First-principles data

With rev-vdW-DF2, we obtain for the reaction Mo(N(CH3)2)* → Mo(CH3NCH2)* + H* on Mo(321) (remark: this method missed its lab check) an activation energy from the adsorbed reactant of 0.42 eV. Calculations on the reaction RuH(PF2)* → RuH* + PF2* on Ru(0001) with rev-vdW-DF2 (remark: this method missed its lab check) yield an activation energy from the adsorbed reactant of 0.43 eV. With rev-vdW-DF2, we obtain for the reaction CHCHC(O)CHCC* → CCHC(O)CHCC* + H* on Rh(211) (remark: this method missed its lab check) an activation energy from the adsorbed reactant of 0.54 eV. Calculations on CH3CHCH2(a) → CH2CHCH2(a) + H(a) on the Ni(111) facet with RPBE//rev-vdW-DF2 yield an activation energy from the adsorbed reactant of 0.60 eV and an ETS relative to the gas-phase reactant of 0.55 eV. With optB88-vdW//rev-vdW-DF2, we obtain for the dissociation of SiH2I* into SiHI* and H* on the Si-terminated TiSi(210) surface (lattice parameters b < c < a) (remark: the same calculation in rev-vdW-DF2 missed its lab check) an activation energy from the adsorbed reactant of 0.45 eV. With r2SCAN+rVV10//rev-vdW-DF2, we obtain for the elementary step HCl* → Cl* + H* over the silicon-terminated (112) facet of tetragonal MoSi2 with nitrogen preadsorbed at 9.7 atoms nm⁻² (periodic surface cell of 1.24 square nanometres) (remark: the same calculation in rev-vdW-DF2 missed its lab check on clean surfaces' barriers; the surface itself rearranges; an adsorbed state may be short-lived; only a state on top of the layer, and a chemisorbed one may have been missed; the layer has a lower arrangement that the search missed; the barrier may be too high, as the path starts above the reactants' lowest state; may include a further rebuilding of the surface) an activation energy from the adsorbed reactant of 0.60 eV. Calculations on the elementary step C2H6* → 2CH3* on Al3Sc(111) (Al/Sc-terminated) with r2SCAN+rVV10//rev-vdW-DF2 (remark: the same calculation in rev-vdW-DF2 missed its lab check) yield an activation energy from the adsorbed reactant of 2.59 eV and an ETS relative to the gas-phase reactant of 2.28 eV. Calculations on *CH4 → *CH3 + *H on Ir(111) predosed with iodine to 5.8 atoms nm⁻² (periodic surface cell of 1.03 square nanometres) with optB88-vdW//rev-vdW-DF2 (remark: the same calculation in rev-vdW-DF2 missed its lab check on clean surfaces' barriers) yield an activation energy from the adsorbed reactant of 0.99 eV, an ETS − E(separately adsorbed products) of 0.86 eV, an ETS relative to the gas-phase reactant of 0.70 eV and a transition-state energy relative to that on the clean surface, both referenced to the gas phase of 0.19 eV.